Calculated properties

- Sc3V2F15 (Amm2): r2SCAN+U total magnetic moment per atom 0.00 μB/atom
- K2Ca2Ir2O9 (C2): r²SCAN total magnetic moment per atom 0.00 μB/atom
- Sc2Be3Zn (P63/mmc): r²SCAN total magnetic moment per atom 0.00 μB/atom
- PbHgF4 (I4/mcm): r²SCAN total magnetic moment per atom 0.00 μB/atom
- Li3Ta3Pd2Pt4 (Cm): r²SCAN total magnetic moment per atom 0.00 μB/atom
- PbCN2 (R3): r2SCAN+rVV10 total magnetic moment per atom 0.00 μB/atom
- KEuTi2O6 (Cm): r²SCAN total magnetic moment per atom 0.60 μB/atom
- Li2Ca4Si2O (I4/mmm): r²SCAN total magnetic moment per atom 0.00 μB/atom
- BeAl2C2 (R-3m): GGA-PBE total magnetic moment per atom 0.00 μB/atom
- PdICl (R-3): r2SCAN+rVV10 total magnetic moment per atom 0.00 μB/atom
- Na3LaSb2 (P-3m1): r2SCAN+rVV10 total magnetic moment per atom 0.00 μB/atom
- RbAuTe (Pmma): r²SCAN total magnetic moment per atom 0.00 μB/atom
- SrFe2O4 (P-1): r2SCAN+U total magnetic moment per atom 0.00 μB/atom
- ordered BiTe0.5S0.5 (P3m1): GGA-PBE total magnetic moment per atom 0.00 μB/atom
- Eu6N3Br2F (P-3m1): r²SCAN (remark: the magnetic order is undecided) total magnetic moment per atom 3.50 μB/atom
- TcF4 (Cmce): r2SCAN+rVV10 total magnetic moment per atom 0.00 μB/atom
- NiMoO(PO4) (C2/c): r²SCAN total magnetic moment per atom 0.00 μB/atom
- KCuMoS4 (P4/nbm): r²SCAN total magnetic moment per atom 0.00 μB/atom
- Mn9Al (Pmc2_1): r²SCAN total magnetic moment per atom 0.00 μB/atom
- Bi2HfTeO7 (P1): r2SCAN+D3 total magnetic moment per atom 0.00 μB/atom
- RbAg2F7 (Pnma): r²SCAN total magnetic moment per atom 0.00 μB/atom
- FeTiO3 (P-1): r2SCAN+U total magnetic moment per atom 0.00 μB/atom
- rutile-type BeF2: HSE total magnetic moment per atom 0.00 μB/atom
- EuMgF4 (Cmc2_1): r²SCAN (remark: the magnetic order is undecided) total magnetic moment per atom 1.17 μB/atom